Simulation summary

## gas-phase oxidative addition RhCp + HF → RhHCpF
PBE0-D3(BJ)//ωB97X-D3(BJ) results
remark: the same calculation in ωB97M-V missed its lab check on transition metals' reaction enthalpies
reaction enthalpy at 298 K: -102.3 kJ/mol

## vapor-phase conversion of AlHCl<sub>2</sub> and SiH<sub>4</sub> into AlH<sub>2</sub>Cl and SiH<sub>3</sub>Cl by exchange of ligands
r2SCAN-D4//ωB97X-D3(BJ) results
remark: not checked against measurements
reaction enthalpy at 298 K: 74.2 kJ/mol

## the gas-phase reaction MoOCl4 + C6H5OH → Mo(OC6H5)(OH)Cl4, second reactant: a molecular model of a phenolic hydroxyl; surface modeled: an oxidised carbon mask, or a resist
PW6B95-D3(BJ)//ωB97X-D3(BJ) results
remark: not checked against measurements
reaction enthalpy at 298 K: 13.1 kJ/mol

## the gas-phase protolysis Ga(OH)F2 + H2O → Ga(OH)2F + HF
PW6B95-D3(BJ)//ωB97X-D3(BJ) results
reaction enthalpy at 298 K: 20.5 kJ/mol

## the gas-phase oxidative addition Rh(acac) + HF → RhH(acac)F, acac: acetylacetonate
PW6B95-D3(BJ)//ωB97X-D3(BJ) results
remark: the same calculation in ωB97M-V missed its lab check on transition metals' reaction enthalpies; a ground state's spin is unsure
reaction enthalpy at 298 K: -83.9 kJ/mol

## gas-phase protolysis MoH2(EtCp)2 + N2H4 → MoH(NH2NH)(EtCp)2 + H2
r2SCAN-D4//ωB97X-D3(BJ) results
remark: the same calculation in ωB97M-V missed its lab check on transition metals' reaction enthalpies
reaction enthalpy at 298 K: 27.8 kJ/mol

## vapor-phase conversion of Rh(C<sub>2</sub>H<sub>5</sub>)Cl<sub>2</sub> and Zn(C<sub>2</sub>H<sub>5</sub>)<sub>2</sub> into Rh(C<sub>2</sub>H<sub>5</sub>)<sub>2</sub>Cl and Zn(C<sub>2</sub>H<sub>5</sub>)Cl by exchange of ligands
PW6B95-D3(BJ)//ωB97X-D3(BJ) results
remark: not checked against measurements; a ground state's spin is unsure
reaction enthalpy at 298 K: -138.6 kJ/mol

## vapor-phase conversion of Rh(CH<sub>2</sub>CHCH<sub>2</sub>)(CO)<sub>2</sub> and GeH<sub>4</sub> into RhH(CO)<sub>2</sub> and GeH<sub>3</sub>CH<sub>2</sub>CHCH<sub>2</sub> by exchange of ligands
PBE0-D3(BJ)//ωB97X-D3(BJ) results
remark: not checked against measurements
reaction enthalpy at 298 K: 127.8 kJ/mol

## the gas-phase oxidative addition RhCp + SiHCl3 → RhH(SiCl3)Cp
ωB97M-V//ωB97X-D3(BJ) results
remark: this method missed its lab check on transition metals' reaction enthalpies; an atom bridges the metal and another atom in the product
reaction enthalpy at 298 K: -203.4 kJ/mol
Gibbs energy of reaction at 100 °C and 1 bar: -139.1 kJ/mol
Gibbs energy of reaction at 200 °C and 1 bar: -121.0 kJ/mol
Gibbs energy of reaction at 300 °C and 1 bar: -103.0 kJ/mol
Gibbs energy of reaction at 400 °C and 1 bar: -85.0 kJ/mol

## gas-phase conversion of In(OH)<sub>2</sub>F to In(OH)<sub>3</sub> via protonolysis by H<sub>2</sub>O with release of HF
PBE0-D3(BJ)//ωB97X-D3(BJ) results
reaction enthalpy at 298 K: 30.4 kJ/mol

## gas-phase conversion of SiHCl<sub>2</sub>OH to SiHCl(OH)<sub>2</sub> via protonolysis by H<sub>2</sub>O with release of HCl
r2SCAN-D4//ωB97X-D3(BJ) results
reaction enthalpy at 298 K: -15.2 kJ/mol

## gas-phase abstraction Ru(Me-amd)2(CO)2 + CH3 → Ru(CH3NC(CH2)NCH3)(Me-amd)(CO)2 + CH4, Me-amd: N,N'-dimethylacetamidinate
r2SCAN-D4//ωB97X-D3(BJ) results
remark: the same calculation in ωB97M-V missed its lab check on transition metals' reaction enthalpies
reaction enthalpy at 298 K: -48.2 kJ/mol